| Crystal | Symmetry | Method | Remark | Lowest optical phonon frequency at Γ (imaginary shown as negative) [cm⁻¹] |
|---|---|---|---|---|
| triclinic C16H22Br6F2N2Pb | P-1, No. 2 | SevenNet-l3i5+D3(BJ) (machine-learned potential) | - | 11.67 |
| hexagonal Fe2Ni7 | P-62m, No. 189 | EAM (force field) | - | -80.03 |
| tetragonal PbZn4SSe4 | I-4m2, No. 119 | PET-OMat-S (machine-learned potential) | - | 11.17 |
| RuCo2NiGe2 | P3m1 | GGA-PBEsol | - | 109.1 |
| tetragonal Sr3Fe2O4I2 | I4/mmm, No. 139 | GGA-PBEsol | - | 42.48 |
| La2W | I4/mmm | GGA-PBEsol | - | -66.42 |
| trigonal Se | P3121, No. 152 | rev-vdW-DF2 | doubtful: it relaxed to a cell whose proportions differ from the given one's by over 8% | 121.8 |
| tetragonal Fe2PdAlC | P4/mmm, No. 123 | DFT-LDA | doubtful | 79.97 |
| orthorhombic InAlSbAs | Pmm2, No. 25 | MACE-MPA-0 (machine-learned potential) | - | 58.64 |
| Sc2PBi | P63/mmc | GGA-PBEsol | - | 52.08 |
| tetragonal Zr12Cu3Ni | I4/mmm, No. 139 | GGA-PBEsol | - | 58.80 |
| TiPd3SiGe | P-6m2 | MACE-MPA-0 (machine-learned potential) | - | -95.40 |